Calculated properties

crystal & space group & system & functional & lattice thermal conductivity [W/(m K)] & isotopically pure lattice thermal conductivity [W/(m K)] & lattice thermal conductivity in 100 nm grains [W/(m K)] & lattice thermal diffusivity [mm²/s] & isochoric heat capacity [MJ/(m³ K)] & heat capacity weighted anharmonic linewidth percent of frequency \\
\hline
SrGeOS & Pbcm & T/K = 300 & r²SCAN & 5.3 & 5.3 & 3.4 & 3.1 & 1.69 & 2.0 \\